First-principles data

Crystal	Space group	System	Theory	Result
Ag3Sn	Pm-3m	Li substituting for Ag, 1 in 24	DFT-r2SCAN	substitution energy -0.79 eV
Pt₂Ge	P31m, no. 157	Cu_{Ge} center (site 1 of 2), site fraction 1/9	DFT-r2SCAN	density of states within about 0.4 eV of the Fermi level 0.394 states/eV per atom
V₂Pt	I4/mmm, no. 139	-	HSE12	theoretical band gap 0.00 eV
CdHg₂Zn₂Te₅	C2, no. 5	(100)-oriented surface, slab thickness = 15.0 Å	PET-OMAD-S (machine-learned potential)	surface energy 0.44 J/m²